crystal  space group  system  theory  remark  surface formation energy [J m⁻²]
Tl2ZrBr6  C2/m  (110) surface, 11.9 Å film  PBEsol  doubtful: the cells may differ in a second way, such as a distortion that only some of them made, so their differences needn't come from the stated change  0.02
L1₂-ordered Pd3Ag  -  (311) surface plane, 10.6 Å thick layer  PBEsol  -  1.79
TiTaNi2Si2  Amm2  (010) surface, 3.9 Å film  HSE06  doubtful: it includes the strain energy of another functional's geometry  2.27
CoAgCu5  No. 160  (11-20) surface plane, 6.5 Å thick layer  MACE-MPA-0 (machine-learned potential)  -  1.27
PdAsS  No. 198  (001) surface plane, 5.9 Å thick layer  WC  doubtful: it includes the strain energy of another functional's geometry  0.71
PdAu  No. 51  (100) surface plane, 4.7 Å thick layer  r2SCAN+SOC  doubtful: it includes the strain energy of another functional's geometry  1.24
Zr3NbN4  R-3m  (11-20) surface, 4.8 Å film  HISS  doubtful: it includes the strain energy of another functional's geometry  2.95
Mg2InN  No. 194  (11-20) surface plane, 4.8 Å thick layer  PBEsol  -  1.30
RuNi2Cu  P4/mmm  (110) surface, 7.3 Å film  r2SCAN  -  2.52
La3NPBi  No. 11  (110) surface plane, 7.7 Å thick layer  r2SCAN+D3(BJ)-ATM+SOC  doubtful: it includes the strain energy of another functional's geometry  0.87
Hf2MoPd  Fm-3m  (110) surface, 6.9 Å film  PBEsol  -  2.29
CaBi  No. 123  (110) surface plane, 13.1 Å thick layer  WC  doubtful: it includes the strain energy of another functional's geometry  0.52
Rh3Sn  No. 221  (111) surface plane, 9.0 Å thick layer  PET-OMAD-S (machine-learned potential)  -  1.55
KInTe2  No. 140  (100) surface plane, 4.3 Å thick layer  PET-OMAD-S (machine-learned potential)  -  0.17
Ca2Ni2Ge  No. 15  (100) surface plane, 8.9 Å thick layer  LDA  doubtful: it includes the strain energy of another functional's geometry  1.10
In4GaNAs4  No. 82  (100) surface plane, 4.5 Å thick layer  PBEsol  -  0.95
AgBi2Se3Cl  No. 11  (010) surface plane, 4.1 Å thick layer  PET-MAD-S 1.6 (machine-learned potential)  -  0.23
Ti2NiAs  No. 11  (001) surface plane, 13.1 Å thick layer  MACE-MPA-0 (machine-learned potential)  -  1.59
ordered CdS0.8Se0.2  No. 82  (100) surface plane, 18.6 Å thick layer  SOGGA  doubtful: it includes the strain energy of another functional's geometry  0.74
calcium tin oxide (CaSnO3)  No. 148  (10-11) surface plane, 13.6 Å thick layer  r2SCAN  -  1.46
beryllium diphosphide (BeP2)  No. 14  (001) surface plane, 6.9 Å thick layer  PBEsol+D3(BJ)  doubtful: it includes the strain energy of another functional's geometry  1.39
Hf2CuSi4  No. 63  (001) surface plane, 5.5 Å thick layer  HSE06  doubtful: it includes the strain energy of another functional's geometry  2.02
TaIrSi  No. 62  (110) surface plane, 6.5 Å thick layer  HSE06  doubtful: it includes the strain energy of another functional's geometry  3.03
Pb3Se2Te  P-3m1  (11-20) surface, 4.4 Å film  r2SCAN  -  0.22